First-principles data

An added S atom (bonded to 3 Ga at 2.22 to 2.25 Å; 0.4 Å into the GaN from the interface at the N face (000-1) of GaN) at an N dangling bond (backed by three Ga) with S in place of the N (charge 0; 0.4 Å into the GaN from the interface at the N face (000-1) of GaN) in a stack of slab of GaN with SiO2-covered polar faces was studied in HSE06 ΔSCF (remark: atoms' shifts narrowly missed their lab check; one small model of the interface), where its core-level S 2p3/2 binding energy (from the valence band maximum of GaN, calibrated to one measured line) equals 160.07 eV.

An S atom (bonded to 2 Si and Ti of the surface) of reacted SOCl2 (split into S (on Si and Ti), O (on Si and Ti) and 2 × Cl (on Ti)) on bare C54-TiSi2(001) (coverage 0.64 per nm²) was studied in PBEsol ΔSCF on r²SCAN+rVV10 geometries (remark: its lab check passed, but had no case like this; the thin slab distorts; the surface is metastable, as it has a lower form; other products may be lower), where its core-level S 2p3/2 binding energy (from the Fermi level, calibrated to one measured line) equals 162.23 eV.